[r²SCAN] lithium tantalum niobium oxide (Li2TaNbO6) (No. 99): effective mass of electrons in the (001) plane = 0.36 m0, effective electron mass in the c direction = 41 m0
[r²SCAN+rVV10] ordered Ba0.5Sr0.5S (No. 166): effective mass of electrons in the (001) plane = 0.43 m0, effective electron mass in the c direction = 0.44 m0
[r²SCAN+rVV10] barium silver scandium selenide (BaAgScSe3) (No. 11): electron effective mass along b = 0.38 m0, me* (6° from [100]) = 0.43 m0, conduction-band effective mass at 6° from the normal to the (001) plane = 2.6 m0
[r²SCAN] calcium yttrium copper sulfide (CaYCuS3) (No. 62): electron effective mass along b = 0.48 m0, me* along a = 1.4 m0, effective electron mass in the c direction = 2.2 m0
[r²SCAN] Ba2PtPuO6 (C2/m): electron effective mass at 2° from the c axis = 0.93 m0, electron effective mass along b = 3.3 m0, me* at 2° from the (100) plane normal = 19 m0
[r²SCAN+U] Nd4V5Si4O22 (P-1): me* (2° from [100]) = 0.54 m0, conduction-band effective mass 11° off the ac-plane normal = 11 m0
[r²SCAN] rubidium zinc ruthenium fluoride (Rb2Zn3RuF12) (No. 166): effective electron mass in the c direction = 18 m0
[r²SCAN] calcium titanium oxide (Ca2TiO4) (No. 70): me* along a = 0.64 m0, electron effective mass along b = 0.68 m0, effective electron mass in the c direction = 0.86 m0
[r²SCAN+rVV10] C13H11ClO3 (No. 4): electron effective mass along b = 1.9 m0, me* along a = 8.9 m0
[r²SCAN] chromium nitride (CrN) (No. 71): effective electron mass in the c direction = 0.11 m0, me* along a = 0.39 m0, electron effective mass along b = 0.45 m0
[r²SCAN+rVV10] K-Li-Ga-Bi compound K2LiGaBi2 (No. 72): me* along a = 0.43 m0, electron effective mass along b = 1.1 m0, effective electron mass in the c direction = 1.5 m0
[r²SCAN+rVV10] C11H13NO2 (C2): me* along a = 2.2 m0, electron effective mass along b = 7.5 m0
[r²SCAN] rubidium gallium fluoride (Rb3Ga2F9) (No. 194): effective mass of electrons in the (001) plane = 0.62 m0, effective electron mass in the c direction = 0.57 m0
[r²SCAN+U] nickel zirconium fluoride (NiZrF6) (No. 148): effective mass of electrons in the (001) plane = 33 m0, effective electron mass in the c direction = 26 m0
[r²SCAN+rVV10] potassium barium thorium selenide (K2BaThSe4) (No. 10): electron effective mass along b = 0.51 m0, conduction-band effective mass along the [101] axis = 0.68 m0, conduction-band effective mass along the [10−1] axis = 2.7 m0
[r²SCAN+U] bismuth magnesium chromium oxide (BiMg2CrO6) (No. 63): effective electron mass in the c direction = 1.3 m0, electron effective mass along b = 3.4 m0, me* along a = 6.9 m0
[r²SCAN+rVV10] cesium scandium titanium sulfide (Cs3Sc3TiS8) (No. 166): effective mass of electrons in the (001) plane = 1.1 m0, effective electron mass in the c direction = 1.5 m0
[r²SCAN+rVV10] C10H10N2O3 (No. 4): conduction-band effective mass at 6° from the normal to the (001) plane = 3.3 m0, me* (6° from [100]) = 5.5 m0, electron effective mass along b = 10 m0
[r²SCAN+rVV10] C7H4IN (No. 14): electron effective mass along b = 2.4 m0, me* (8° from [100]) = 16 m0
[r²SCAN] KNOF2 (No. 62): effective electron mass in the c direction = 5.5 m0, electron effective mass along b = 7.1 m0, me* along a = 14 m0
[r²SCAN+U] potassium barium nickel fluoride (KBa2Ni2F9) (No. 160): effective mass of electrons in the (001) plane = 6.5 m0
[r²SCAN] InOF (No. 57): effective electron mass in the c direction = 0.26 m0, electron effective mass along b = 0.27 m0, me* along a = 0.29 m0
[r²SCAN+rVV10] C14H9LaN2O10 (No. 2): me* (8° from [100]) = 3.0 m0, electron effective mass me* at 19° to [1−1−1] = 12 m0, electron effective mass me* at 11° to [01−1] = 24 m0
[r²SCAN+rVV10] K2LaP2S7 (No. 14): electron effective mass along b = 0.65 m0, me* (5° from [100]) = 2.1 m0, conduction-band effective mass at 5° from the normal to the (001) plane = 5.3 m0
[r²SCAN+U] La2NiMnO6 (P21/c): electron effective mass along b = 1.1 m0, me* (6° from [100]) = 1.3 m0, conduction-band effective mass at 6° from the normal to the (001) plane = 1.6 m0
[r²SCAN+rVV10] Sr4PCl5 (No. 71): me* along a = 0.31 m0, electron effective mass along b = 0.42 m0, effective electron mass in the c direction = 6.2 m0
[r²SCAN] Ag2UO2(PO4)2 (No. 12): electron effective mass along b = 2.5 m0, effective electron mass in the c direction = 3.9 m0
[r²SCAN] CsSi(P2O7)F (No. 4): me* at 3° from the (100) plane normal = 0.52 m0, electron effective mass along b = 0.53 m0, electron effective mass at 3° from the c axis = 0.56 m0
[r²SCAN+rVV10] LaSeF (Pnma): me* along a = 1.6 m0, electron effective mass along b = 2.1 m0, effective electron mass in the c direction = 9.5 m0
[r²SCAN+rVV10] thallium silver barium chloride (TlAgBaCl6) (No. 149): effective mass of electrons in the (001) plane = 1.2 m0, effective electron mass in the c direction = 0.78 m0
[r²SCAN+rVV10] Ca4PbPo5 (No. 139): effective mass of electrons in the (001) plane = 0.099 m0
[r²SCAN+U] AgNi2GaF8 (Cmmm): me* along a = 0.48 m0, electron effective mass along b = 0.49 m0, effective electron mass in the c direction = 0.52 m0